DFT results

compound & case & method & remark & result \\
\hline
amorphous InGaZnO$_4$ with a low mass density of 5.53 g cm⁻³ & random O atom, pristine & r²SCAN with a full core hole & such values missed their lab check; a learned potential made the glass & O K-edge XANES onset at 0.25 Mb (mean of the 3 sites with 2 In and 2 Zn nearest neighbours, broadened by 1 eV, energy scale aligned to the measured ZnO peak) 531.60 eV; mean O K-edge NEXAFS onset of the 8 sites having 1 In, 1 Ga and 1 Zn as bonded neighbours (threshold of 0.25 Mb, spectra broadened by 1 eV and calibrated to the experimental peak of ZnO) 531.76 eV; mean O K-edge NEXAFS onset of the 3 sites having 1 In, 1 Ga and 2 Zn as bonded neighbours (threshold of 0.25 Mb, spectra broadened by 1 eV and calibrated to the experimental peak of ZnO) 532.40 eV; spectral center of mass of the oxygen K-edge XAS within 528–548 eV, after 1 eV broadening and alignment to the measured ZnO peak, mean over 32 sites 538.53 eV; spectral centre of mass of the O K-edge absorption (528 to 548 eV, 1 eV smearing, calibrated using the measured peak of ZnO, minimum among 32 sites) 538.13 eV; center of gravity of the O K-edge absorption spectrum between 528 and 548 eV (broadened by 1 eV, calibrated against the measured peak of ZnO, highest of 32 sites) 538.86 eV \\
reaction of RhCl(CO)$_2$ with SiH$_2$Cl$_2$ to form Rh(SiHCl$_2$)(CO)$_2$ and HCl in the gas phase & - & transition-state theory with Eckart tunneling on ωB97M-V//ωB97X-D3(BJ) & not checked against measurements; a lower saddle may exist & log10 P$_{rxn}$ (per collision, T = 100 °C, high-pressure limit) -5.4; log10 P$_{rxn}$ (per collision, T = 200 °C, high-pressure limit) -5.4; log10 P$_{rxn}$ (per collision, T = 300 °C, high-pressure limit) -5.3; log10 P$_{rxn}$ (per collision, T = 400 °C, high-pressure limit) -5.3 \\
gas-phase dissociative electron attachment e⁻ + GeMe3(NEtMe) → GeMe3⁻ + NEtMe & - & B2GP-PLYP-D3(BJ)//ωB97X-D3(BJ) & not checked against measurements & thermodynamic threshold energy at 0 K 2.09 eV \\
oxygen vacancy in 2:1:1 amorphous In-Ga-Zn oxide (In:Ga:Zn cation ratio) & 171-atom model no. 3 & HSE06 (relaxed in HSE06) & a learned potential made the glass; not checked against measurements; the RPA puts such levels lower in energy & +2/0 transition level depth below the conduction band edge, from the global-minimum site of each charge state -0.27 eV \\
a free-standing (010) film of 6 cation layers cut from polar orthorhombic (Pca21) Hf0.5Zr0.5O2 & polar axis c, Hf and Zr in alternate planes, with 1 HCl taken up on each face per 27 Å² cell & one-shot HSE06 on r²SCAN+rVV10 orbitals and geometries & not checked against measurements; sensitive to the arrangement of H; the k-mesh can miss a band edge & energy from the valence band maximum to the vacuum level (average of both surfaces) 8.48 eV; electron affinity averaged over both surfaces 3.35 eV; calculated VBM–CBM gap (counting any surface states) 5.13 eV \\
the gas-phase dissociation ZnMePh → ZnMe + Ph & - & ωB97M-V//ωB97X-D3(BJ) & not checked against measurements & bond dissociation energy at 0 K 3.57 eV \\
bare Ru(0001) & O atom (in MoO2; bonded to Mo, and to Ru of the surface) of the adsorbed product of the step MoO2Cl* → MoO2* + Cl* (earlier: MoO2Cl2 dissociates at its bond to Cl), coverage 0.99 per nm² & r²SCAN+rVV10 & the product may have lower forms & O–Mo bond length 1.81 Å; O–Ru(surf) bond length 2.06 Å; Δz above the uppermost heavy atom of the adsorbate-free surface 2.1 Å \\
elementary step CH$_3$NCCH$_2$* + * → CH$_2$CNCH$_2$* + H* on RuAl(100) with Al termination & - & harmonic transition-state theory on optB88-vdW//rev-vdW-DF2 & the same calculation in rev-vdW-DF2 missed its lab check on barriers; the barrier may be too low, as DFT didn't follow the whole path & log10 k$_f$(200 °C) in s⁻¹ 3.7; log10 k$_f$(300 °C) in s⁻¹ 5.3; log10 k$_f$(400 °C) in s⁻¹ 6.5; log10 k$_b$ (s⁻¹ per site, unit coverages) at 300 °C 6.2; log10 of the reactive sticking probability at 300 °C 0.0 \\